Calculated properties

With r²SCAN, we obtain for Ag3Al2Zn3 (C2/m, No. 12) a D(E_F) of 0.23 per eV per atom.
Calculations on AlInLaZn2 (I-4m2, No. 119) with r²SCAN yield a D(E_F) of 0.29 per eV per atom.
With r²SCAN, we obtain for IrZn5 (Cmmm, No. 65) a D(E_F) of 0.28 per eV per atom.
Calculations on Zr6TiAl5 (Immm) with r²SCAN yield a D(E_F) of 0.69 per eV per atom.
Calculations on FeCo5 (Cmmm) with r²SCAN yield a D(E_F) of 0.57 per eV per atom.
Calculations on BaBi2Pd (Cmmm, No. 65) with r2SCAN+rVV10 yield a D(E_F) of 0.17 per eV per atom.
Calculations on La7Mg3Rh2 (Cm) with r²SCAN yield a D(E_F) of 0.88 per eV per atom.
Calculations on Al3Co2La3 (C2/m, No. 12) with r²SCAN yield a D(E_F) of 0.49 per eV per atom.
Calculations on Mg2NbPt9 (P4/mmm, No. 123) with r²SCAN yield a D(E_F) of 0.73 per eV per atom.
With r²SCAN, we obtain for CRu2SrZn2 (P4/mmm, No. 123) a D(E_F) of 0.40 per eV per atom.
With r2SCAN+rVV10, we obtain for Bi2PdRhSr (P2_1/m, No. 11) a D(E_F) of 0.49 per eV per atom.
With r²SCAN, we obtain for GeNi5Sc6 (Cmmm, No. 65) a D(E_F) of 0.68 per eV per atom.
With r²SCAN, we obtain for NiPdZn2 (P4/mmm, No. 123) a D(E_F) of 0.29 per eV per atom.
Calculations on F8Pu2Tl (C2/m, No. 12) with r2SCAN+U yield a D(E_F) of 0.74 per eV per atom.
Calculations on N5O2Zr5 (Cm, No. 8) with r²SCAN yield a D(E_F) of 0.087 per eV per atom.
Calculations on Ag2GaMg3Y3 (P-62m, No. 189) with r²SCAN yield a D(E_F) of 0.65 per eV per atom.